Simulation summary

ZnCl2* on bixbyite In2O3(111) fluorinated to 10.1 F per nm² (adsorbed without dissociation, 0.56/nm²) was studied in r2SCAN+rVV10 (remark: one of several forms of this termination), where its shortest bond from adsorbate Cl to surface In equals 2.62 Å, its shortest bond from adsorbate Zn to surface O equals 2.07 Å, its shortest bond from adsorbate Zn to surface F equals 1.97 Å and its largest change in Zn-Cl bond length on adsorption equals 0.167 Å.
Within r2SCAN+rVV10, HCl adsorbed on the clean In0.5Ga0.5As(110) surface (adsorbed without dissociation, 0.69/nm²) (remark: the alloy is an ordered stand-in; at best metastable, as a reacted form is lower in r2SCAN+rVV10) is found to have a shortest bond from adsorbate Cl to surface In of 2.88 Å and a largest change in Cl-H bond length on adsorption of 0.087 Å.
Within r2SCAN+rVV10, TaCl5 on amorphous InGaZnO4 with 6.9 OH/nm² (adsorbed without dissociation, 0.86/nm²) (remark: one small patch, and a learned potential made the glass; the surface is metastable, as it has a lower form; at best metastable, as a reacted form is lower in r2SCAN+rVV10; a bond of the surface opens) is found to have a shortest bond from adsorbate Cl to surface In of 2.59 Å, a shortest bond from adsorbate Cl to surface Zn of 2.31 Å, a shortest bond from adsorbate Ta to surface O of 1.82 Å, a shortest hydrogen bond (O-H···Cl, from the surface's H to the acceptor) of 2.35 Å and a largest change in Ta-Cl bond length on adsorption of 0.310 Å.